Within PBEsol with ACBN0's U's, wurtzstannite copper zinc silicon selenide is found to have a mean Hubbard parameter U for the p states of the most electronegative anion (ACBN0) of 2.4 eV.